DFT results

compound  case  functional  remark  share of the named motion in the band [%]
amorphous SiO2 surface model (OH coverage = 4.1 nm⁻²)  band of the symmetric Si-Cl stretch of Cl bonded to Si (mixed with the skeletal bend at Si bonded to C, two Cl and O; one mode per cell) at the reacting site before the step O-H* + O-Si(nPr)Cl2* → (O)2Si(nPr)Cl* + HCl (earlier: Si(nPr)Cl3 binds at O-H and loses Cl as HCl), simulation cell of 1.5 nm²  r2SCAN+rVV10  one small patch, and a learned potential made the glass; less sure, as it couples to atoms that were held  61